[EAM (force field)] tetragonal Pt4NiAu (P4/mmm, #123), (110) facet, 7.8 Å thick film: surface energy = 2.0 J/m²
[LDA] monoclinic Pb5CdS6 (C2/m, #12), (010) facet, 18.5 Å thick film (remark: doubtful: it includes the strain energy of another functional's geometry): surface energy = 0.6 J/m²
[r²SCAN+SOC] monoclinic Pd5Se (C2/m, #12), (100) facet, 3.8 Å thick film: surface energy = 1.5 J/m²
[HSE06] Au3In2Bi2 (C2/m), (001) surface, 17.2 Å film (remark: doubtful: it includes the strain energy of another functional's geometry): surface energy = 0.2 J/m²
[HSE06] orthorhombic TaRu3Co2Al4 (Amm2, #38), (010) facet, 6.3 Å thick film (remark: doubtful: it includes the strain energy of another functional's geometry): surface energy = 2.3 J/m²
[PBEsol] monoclinic HfZrN2 (C2/m, #12), (010) facet, 4.7 Å thick film: surface energy = 2.8 J/m²
[EAM (force field)] Ta3WMo (C2/m), (100) surface, 13.1 Å film: surface energy = 2.4 J/m²
[MACE-MPA-0 (machine-learned potential)] In2GaPSb2 (P3m1), (11-20) surface, 4.4 Å film: surface energy = 0.4 J/m²
[r2SCAN] tetragonal FePt2Ga (I4/mmm, #139), (100) facet, 7.8 Å thick film: surface energy = 1.8 J/m²
[r2SCAN] trigonal BaMnWO6 (P312, #149), (11-20) facet, 7.6 Å thick film: surface energy = 1.0 J/m²
[PBEsol] rhombohedral RuTlF6 (R-3m, #166), (11-20) facet, 3.9 Å thick film: surface energy = 0.1 J/m²
[r2SCAN] CsVSe3 (C2221), (110) surface, 6.5 Å film: surface energy = 0.1 J/m²
[r2SCAN] Rh3CoGa4 (P4/mmm), (110) surface, 4.2 Å film: surface energy = 1.6 J/m²
[SevenNet-l3i5 (machine-learned potential)] orthorhombic dicopper trioxide (Cu2O3) (Fdd2, #43), (010) facet, 8.9 Å thick film: surface energy = 1.0 J/m²
[PBEsol] tetragonal lithia (Li2O) (P42/mnm, #136), (001) facet, 9.2 Å thick film: surface energy = 1.2 J/m²
[EAM (force field)] hexagonal CoNi3 (P-6m2, #187), (11-20) facet, 7.4 Å thick film: surface energy = 2.1 J/m²